First-principles data

According to r2SCAN on HSE06 geometries, B on Ga's site next to interstitial H in zinc-blende GaAs (F-43m) (charge 0, spin 1/2, about C3v symmetry, nucleus: As with 1 H at 2.02 Å and 3 Ga at 2.42 to 2.43 Å, with the most spin) has a CQ(⁷⁵As) of 90.9 MHz and a net unpaired spin inside the atomic Voronoi polyhedron of 0.512 electrons.

According to r2SCAN+rVV10 on rescaled rev-vdW-DF2 geometries, a single zirconium atom substituted into the molybdenum lattice 5.2 Å beneath the (111) face (remark: the same calculation in rev-vdW-DF2 missed its lab check on pure metals) has a substitutional energy of Zr at the Mo site (μ_Zr and μ_Mo from the pure solids) of 0.15 eV.